Crystal; Space group; Method; Bulk elastic modulus [GPa]; observed
YTiMoIr2; I-4m2, tetragonal; PET-OMat-S (machine-learned potential); 158; -
IrSbSe; Pmn2_1, orthorhombic; DFT-PBEsol; 141; -
Ga6N3PAs2; P31m; DFT-PBEsol; 102; -
Nb5Ir; Cmmm, orthorhombic; DFT-PBEsol; 219; -
ruthenium monosilicide (RuSi); R-3m, rhombohedral; DFT-r2SCAN; 281; -
SrMgCu2Ag2; P-3m1, trigonal; PET-OMAD-S (machine-learned potential); 56; -
La2ScInO; P4/mmm; DFT-PBEsol; 78; -
silver indium telluride (AgInTe2); R3m, rhombohedral; DFT-r2SCAN; 39; AgInTe2 (chalcopyrite, I-42d): bulk modulus = 29.6 GPa
LaNi3Zn2; Cmmm, orthorhombic; DFT-PBEsol; 124; -
Cs2KLa3Se6; C2/m, monoclinic; DFT-PBEsol; 34; -
Sn3Pb5; P-43m, cubic; DFT-HSE06; 33; -
BaAu2O2; I4_1/amd, tetragonal; PET-OMat-S (machine-learned potential); 59; -
BaZn3In; I4mm, tetragonal; DFT-PBEsol; 49; -
ScTi3Ag4; I4mm, tetragonal; DFT-PBEsol; 118; -
ordered LaSn1.5Si0.5Sb; Fmmm, orthorhombic; PET-OMat-S (machine-learned potential); 57; -
MgScAlS4; Imma, orthorhombic; DFT-PBEsol; 83; -
ordered Hg0.5Zn0.5S0.75Se0.25; R3m, rhombohedral; DFT-PBEsol; 64; -
NiZnSi; Pmmm, orthorhombic; SevenNet-0 (machine-learned potential); 118; -
BaAuSi2Ge; I4mm; SevenNet-0 (machine-learned potential); 61; -
ordered Ba0.5Sr0.5CuSF; P4mm, tetragonal; PET-MAD-S 1.6 (machine-learned potential); 68; -
In2AlGaS4; P1; DFT-r2SCAN; 35; -
K2Ag2SeTe; P-6m2; MACE-MPA-0 (machine-learned potential); 22; -
GaAl3BP5; R3m; SevenNet-l3i5 (machine-learned potential); 79; -
BeZnS2; Pmn2_1, orthorhombic; SG4; 87; -